Formula  Symmetry  Case  Method  Remark  Result
MoSi₂ (molybdenum disilicide)  I4/mmm, tetragonal  (001) cleavage through a layer of substitutional O on Si sites, C11b structure, 2.44 O per nm² or 1 per 4 primitive cells of the plane, neutral cell, cut between atomic planes 1.33 Å apart, with Si outermost on both sides  RPBE on rescaled r²SCAN geometries  not checked against measurements  change in the rigid work of separation per O atom (from the pure crystal's) -2.09 eV; peak traction (in rigid separation, estimated at r2SCAN's peak opening) 27.1 GPa; relative change in the peak traction (from the pure crystal's, estimated at r2SCAN's peak opening) -16.0 %
Co (cobalt)  P6₃/mmc, hexagonal  (0001) cleavage through a layer of interstitial O, 4.78 O per nm² or 1 per 4 primitive cells of the plane, neutral cell, cut between atomic planes 1.98 Å apart  RPBE on rescaled PBEsol geometries  not checked against measurements  change in the rigid work of separation per O atom (from the pure crystal's) -2.41 eV; peak traction (in rigid separation, estimated at PBEsol's peak opening) 19.6 GPa; relative change in the peak traction (from the pure crystal's, estimated at PBEsol's peak opening) -32.3 %